First-principles data

Crystal & Case & Theory & Remark & Result \\
\hline
an O vacancy near the interface of amorphous La2O3 on amorphous SiO2 & 1.8 Å into the amorphous La2O3 from interface 1 & DFT-r2SCAN & one site in one model; the glass itself may hold the carrier; a lower electronic state wasn't relaxed; the defect moves or rebonds away from this site; a lower structure may be missing; the same calculation in HSE06 missed its lab check & Fermi level above the amorphous La$_2$O$_3$ VBM at which charge states +2 and 0 have equal formation energy 3.63 eV \\
H interstitial near the amorphous La$_2$O$_3$/amorphous HfO$_2$ interface & depth of 0.1 Å in amorphous La$_2$O$_3$ from interface 1, 1 O neighbor(s) in charge state +1, 1 Hf and 2 La neighbor(s) in charge state -1 & DFT-r2SCAN & one site in one model; the same calculation in HSE06 missed its lab check & Fermi level above the amorphous La$_2$O$_3$ VBM at which charge states +1 and -1 have equal formation energy 2.43 eV \\